Computed values

Q: What does r2SCAN give for Al3Au7 (P6_3mc)?
A: The Au 5d contribution to N(EF) in states per eV per Au atom is 0.091 and the Al 3p contribution to N(EF) in states per eV per Al atom is 0.41.